DFT results

At the r²SCAN+rVV10 shifted to the HSE06 gap level, AuYTe2 (R3m, #160) shows a n_∞ of 3.24, a high-frequency dielectric constant of 10.5, an index of refraction at 589 nm of 3.98, a static electronic birefringence of 0.209, a refractive-index anisotropy at 589 nm of 0.544 and a direct absorption edge (α = 1 μm⁻¹) of 1.19 eV.
According to r²SCAN+rVV10 shifted to the HSE06 gap, HfAg2BaS4 (I222, #23) has a n_∞ of 2.48, a high-frequency dielectric constant of 6.13, an index of refraction at 589 nm of 2.71, a static electronic birefringence of 0.070, a refractive-index anisotropy at 589 nm of 0.096 and a direct absorption edge (α = 1 μm⁻¹) of 2.26 eV.
At the r²SCAN+rVV10 shifted to the HSE06 gap level, ZnCaBaSb2 (Cmc21, #36) shows a n_∞ of 3.33, a high-frequency dielectric constant of 11.1, an index of refraction at 589 nm of 4.31, a static electronic birefringence of 0.080, a refractive-index anisotropy at 589 nm of 0.400 and a direct absorption edge (α = 1 μm⁻¹) of 0.88 eV.
At the r²SCAN shifted to the HSE06 gap level, Dy2Te4O11 (C2/c, #15) shows a n_∞ of 2.08, a high-frequency dielectric constant of 4.34, an index of refraction at 589 nm of 2.14, a static electronic birefringence of 0.234, a refractive-index anisotropy at 589 nm of 0.261 and an Abbe value of 27.